At the revTPSS level, Nb4Fe4Sb3As [P-43m] shows a directionally averaged hole effective mass (harmonic mean) of 1.110 m0 and an alloy formation enthalpy from the F-43m parent compounds NbFeSb and NbFeAs of 23.22 meV per atom.